Calculated properties

crystal & symmetry & method & adsorbate bond length d(CO) [Å] \\
\hline
CuAlF4 & P21/c & DFT (r2SCAN) & 1.130 \\